DFT results

When 2H-aluminum nitride (+1% uniaxial deformation along [1-100]) is calculated with PET-OMAD-S (machine-learned potential), the energy relative to the unstrained structure is 1.002 meV per atom and the tension-positive uniaxial stress is 3.087 GPa.
When 19H-SiC (space group P3m1) (+1% biaxial strain in the (10-10) plane) is calculated with non-SCC DFTB (tight binding), the energy relative to the unstrained structure is 3.135 meV per atom and the mean biaxial stress (tension positive) is 4.580 GPa.
When an isolated sheet of ZrS<sub>2</sub> (zirconium disulfide) (+1.2% in-plane uniaxial strain perpendicular to the shortest lattice vector) is calculated with MACE-MPA-0 (machine-learned potential), the energy relative to the unstrained structure is 1.214 meV per atom and the in-plane uniaxial stress (+ tensile, − compressive) is 0.815 N/m.
We ran DFT (PBEsol) on SnSi<sub>3</sub>C<sub>4</sub> (space group P3m1) ((0001) biaxial strain, ε = +1%) and found that its energy relative to the unstrained structure is 3.391 meV per atom and its mean biaxial stress (tension positive) is 4.666 GPa.
When an isolated sheet of TaWS<sub>4</sub> (ε<sub>biax</sub> = -1.5% in plane) is calculated with PET-OMAD-S (machine-learned potential), the energy relative to the unstrained structure is 6.430 meV per atom and the average in-plane stress σ<sub>2D</sub> (+ tensile, − compressive) is -2.346 N/m.
We ran MACE-MPA-0 (machine-learned potential) on HfZrO4 (space group Pc) (+0.8% uniaxial strain along [010]) and found that its energy relative to the unstrained structure is 0.640 meV per atom and its tension-positive uniaxial stress is 2.204 GPa.
We ran MEAM (force field) on MnFeNi<sub>6</sub> (space group P4/mmm) ((001) biaxial strain, ε = +0.75%) and found that its energy relative to the unstrained structure is 0.946 meV per atom and its mean biaxial stress (tension positive) is 1.772 GPa.
When ZrTiO<sub>4</sub> (zirconium titanate) (space group I-4m2) (ε = +3% along [001], all other strain components zero) is calculated with rigid-ion Morse (force field), the energy relative to the unstrained structure is 8.527 meV per atom and the tension-positive uniaxial stress is 6.903 GPa.
We ran PET-MAD-S 1.6 (machine-learned potential) on MgZn3S4 (space group P-43m) (-0.5% biaxial strain in the (111) plane) and found that its energy relative to the unstrained structure is 0.405 meV per atom and its mean biaxial stress (tension positive) is -0.674 GPa.
When Ga2PAs (space group P3m1) (+3% biaxial strain in the (0001) plane, other dimensions held) is calculated with DFT-LDA, the energy relative to the unstrained structure is 22.40 meV per atom and the mean biaxial stress (tension positive) is 5.333 GPa.
When LuGaO3 (space group P63/mmc) (+1% biaxial strain in the (0001) plane, other dimensions held) is calculated with DFT (PBE), the energy relative to the unstrained structure is 2.599 meV per atom and the mean biaxial stress (tension positive) is 3.630 GPa.
When GeSiO<sub>4</sub> (space group Pmn2<sub>1</sub>) (+1.5% [001]/[100] shear strain) is calculated with CHGNet 0.3.0 (machine-learned potential), the energy relative to the unstrained structure is 0.830 meV per atom and the shear stress τ is 2.011 GPa.
We ran PET-OMAD-S (machine-learned potential) on Ga<sub>2</sub>AsSb (space group P3m1) ((0001) biaxial strain, ε = +1%) and found that its energy relative to the unstrained structure is 1.823 meV per atom and its mean biaxial stress (tension positive) is 1.142 GPa.
When Ba<sub>4</sub>SbNbS<sub>8</sub> (space group C2/m) (-2.4% uniaxial deformation along [010]) is calculated with DFT (PBE), the energy relative to the unstrained structure is 4.853 meV per atom and the tension-positive uniaxial stress is -2.465 GPa.
We ran PET-OMat-S (machine-learned potential) on Hf3W3C5 (space group Cm) (+0.5% biaxial strain in the (001) plane) and found that its energy relative to the unstrained structure is 0.912 meV per atom and its mean biaxial stress (tension positive) is 2.412 GPa.
We ran PBE+D3(BJ) on MoW<sub>3</sub>S<sub>8</sub> (space group Imm2) (+2.4% uniaxial deformation along [001]) and found that its energy relative to the unstrained structure is 6.810 meV per atom and its tension-positive uniaxial stress is 5.263 GPa.